Simulation summary

The point defect As(Sb) in rock-salt yttrium antimonide (space group No. 225) (1 in 16) was studied in DFT-PBE (remark: doubtful: it includes the strain energy of another functional's geometry), where its energy of substitution equals -0.6 eV.